Calculated properties

compound; system; method; remark; result
the reaction SiHOCH(CH2N(CH3)2)(CH3)* → SiOCH(CH2N(CH3)2)(CH3)* + H* on Ni/Si-terminated NiSi(111); -; RPBE//rev-vdW-DF2; "the surface itself rearranges; the saddle has no imaginary mode on a rigid slab; the top lies below the separated reactants or products"; activation barrier relative to the adsorbed reactant -0.02 eV
otherwise H-covered Si(001)-2×1; "reaction SiH2Cl2(g) → SiHCl2* + H* (dissociative adsorption; SiHCl2 goes to the Ge atom and H to the Si atom) at the two atoms of one dimer (bare Si and bare Ge), 2.36 nm² cell"; r2SCAN+rVV10; -; "ZPE correction to the activation barrier, relative to the adsorbed state -0.02 eV; ZPE correction to the transition state energy, referenced to the separated reactants -0.01 eV; change in the pre-reaction adsorption energy on including ZPE 0.01 eV; difference in zero-point energy between the product and the separated reactants (product minus reactants) 0.02 eV"
amorphous InGaZnO4 (cooled at 270 K/ps); "In atom (neighbours O at 2.09, 2.09, 2.11, 2.18 and 2.24 Å; nearest metal In at 3.10 Å; 7.96 Å from the defect) at an O vacancy holding one H (charge 0; as H on metal; the missing O was bonded to 2 In, 1 Ga and 1 Zn; nearest metals Ga at 1.8 Å, Zn at 1.8 Å, In at 2.3 Å, In at 3.5 Å and In at 3.6 Å)"; HSE06 on r2SCAN geometries; "a learned potential made the glass; this form is never the stable one in HSE06"; "s-orbital spin population in the atom's PAW sphere 0.001 electrons; p-orbital spin population in the atom's PAW sphere 0.002 electrons; net spin of d character in the atom's projector augmented-wave sphere 0.000 electrons"
gas-phase reaction AlEt2Cl + HF → AlEt2F + HCl; -; transition-state theory on CCSD(T)//PBE0-D3(BJ); "not checked against measurements; the saddle lies below the separated products; the reactants first form a complex; the barrier from the reactants' complex may be much higher"; "log10 of the pseudo-first-order rate coefficient (s⁻¹) at 200 °C under 100 Pa of the co-reactant 5.8; log10 of the pseudo-first-order rate coefficient (s⁻¹) at 300 °C under 100 Pa of the co-reactant 5.2; log10 of the pseudo-first-order rate coefficient (s⁻¹) at 400 °C under 100 Pa of the co-reactant 4.8"
amorphous 2:1:1 indium-gallium-zinc oxide; O atom (bonded to 3 In at 2.04 to 2.09 Å), pristine, quenched model 3; HSE06 on r2SCAN geometries; "such values missed their lab check; a learned potential made the glass"; ¹⁷O quadrupole coupling constant (C_Q) 6.29 MHz
gas-phase reaction LaCp3(CO) → LaCp3 + CO; -; a collision-limit estimate on r2SCAN-D4//PBE0-D3(BJ); not checked against measurements; "upper bound on log10(k∞/s⁻¹) at 200 °C 12.0; upper bound on log10(k∞/s⁻¹) at 300 °C 12.9"
clean TiN (100) facet; "reaction [C4H10O3P]* + Ru(PhEt)(Et-chd) → [C4H10O3P]Ru(PhEt)* + Et-chd (Ru(PhEt)(Et-chd) = (1-ethyl-1,4-cyclohexadiene)(ethylbenzene)ruthenium) at a full inhibitor layer of butylphosphonic acid (bound by BuPO3H2 → PC4H10O3* + ½ H2; 5.6 per nm²), 1.78 nm² surface unit cell, gas-phase pressure of 10 Pa"; transition-state theory on optB88-vdW//r2SCAN+rVV10; "not checked against measurements; from a constrained structure, not a true saddle; its electronic state is in doubt; the final products' energy is unknown; with estimated vibrations"; "lg(r_net / s⁻¹) per site, competing pathways excluded, T = 150 °C -100.1; lg(r_net / s⁻¹) per site, competing pathways excluded, T = 250 °C -81.3; lg(r_net / s⁻¹) per site, competing pathways excluded, T = 350 °C -68.4"
amorphous In-Ga-Zn oxide (In:Ga:Zn = 4:2:3); "Ga atom (neighbours O at 1.82, 1.91 and 1.95 Å; H at 1.57 Å; nearest metal Zn at 2.97 Å; 1.57 Å from the defect) at an O vacancy holding one H (charge -1; as H on metal; the missing O was bonded to 1 In, 1 Ga and 1 Zn; nearest metals Zn at 1.8 Å, In at 1.8 Å, In at 2.8 Å, In at 2.9 Å and Ga at 3.1 Å)"; LAK ΔSCF on r2SCAN geometries; "not checked against measurements; a learned potential made the glass; metals trap two of the electrons, and in HSE06 such forms are almost never as stable as charge +1; without the cell's charged background, about 0.2 eV higher per unit of positive charge"; EB(Ga 2p) − ⟨EB(Ga 2p, defect-free film)⟩ 0.09 eV